Computed values

We ran r²SCAN on S impurity at the Σ9 (221)[11̄0] symmetric tilt grain boundary in face-centered cubic Ir (segregation site: most open Ir, boundary area per solute atom = 0.89 nm²) (remark: this method missed its lab check; the solute relaxes over 1 Å off that site) and found that its segregation energy relative to a substitutional site in bulk Ir (negative = favorable segregation) is -1.55 eV.